Computed values

r2SCAN+rVV10 run on (10-11) CuGaSn surface (R-3m), 11.0 Å film finished: γ_surf = 1.02 J/m2
GGA-PBEsol run on (11-20) ZrMo2SiC4 surface (P3m1), 5.1 Å film finished: electronic density of states near the Fermi level (within about 0.2 eV) = 0.314 states/eV per atom
r2SCAN+rVV10 run on BaCoSi (P4/nmm) (remark: doubtful: it includes the strain energy of another functional's geometry) finished: formation enthalpy = -0.41 eV per atom
GGA-PBEsol run on Fe4Ir7Ni (P-3m1), ruthenium on the iron site (site 1 of 2), 6.25% Ru finished: electronic density of states near the Fermi level (within about 0.4 eV) = 1.151 states/eV per atom, spin polarization near the Fermi level = 6.64 %, maximum atom-resolved spin moment = 2.353 μB
r2SCAN+D3(BJ) run on (010) Pd5CuGa6 surface (Cmmm), 19.5 Å film finished: electronic density of states near the Fermi level (within about 0.2 eV) = 0.307 states/eV per atom
GGA-PBEsol run on PtNiAgAl3 (P3m1), neutral interstitial silver, 24-atom cell, from the pure elements (remark: doubtful: a label or description may not fit the structure that was computed) finished: defect formation energy = 1.57 eV
r²SCAN run on InAs (P42/mnm), (001) surface, 4.3 Å film finished: calculated minimum vertical band gap = 1.983 eV; vs experimental value: bulk InAs (cubic, F-43m): band gap = 0.36 eV (300 K)
r²SCAN run on NiCu2Al2 (Cm), (010) surface, 7.1 Å film finished: work function φ = 4.48 eV
GGA-PBEsol run on Ca3Cu7Zn2 (C2/m), neutral Cu vacancy (6-fold site), 36-atom cell finished: electronic density of states near the Fermi level (within about 0.4 eV) = 0.462 states/eV per atom
LDA+U run on RaFeTeO6 (P312), neutral F interstitial, 27-atom cell finished: total magnetization of the cell = 11 μB, maximum atom-resolved spin moment = 3.529 μB
r²SCAN run on (10-10) RhCu5 surface (R32), 6.4 Å film finished: electronic density of states near the Fermi level (within about 0.2 eV) = 0.550 states/eV per atom
DFT-LDA run on Ir7Pt (Fm-3m), neutral Ir-on-Pt antisite, 32-atom cell finished: electronic density of states near the Fermi level (within about 0.4 eV) = 0.995 states/eV per atom
MACE-MPA-0 (machine-learned potential) run on ScCo4Sb2 (P4_2/mnm) finished: Voigt–Reuss–Hill shear modulus = 50.52 GPa, E_Hill = 135.6 GPa, elastic stiffness constant C11 = 169.7 GPa, elastic stiffness constant C12 = 130.0 GPa, elastic stiffness constant C13 = 118.3 GPa, elastic stiffness constant C33 = 221.8 GPa
r2SCAN+rVV10 run on Ba2MnS3 (Pnma), neutral hydrogen interstitial, 48-atom cell, from the pure elements (remark: not the ground state; doubtful: it includes the strain energy of another functional's geometry) finished: defect formation energy = 1.66 eV
HSE06+D3 run on HfZrS2Se2 (P2_1/m), neutral zirconium on the hafnium site, 24-atom cell finished: calculated largest Eg near the Fermi energy = 1.329 eV, calculated E_gap (HOMO-LUMO) = 1.329 eV
TM run on FePtTe4 (P2/m) finished: net spin moment = 0.13 μB per atom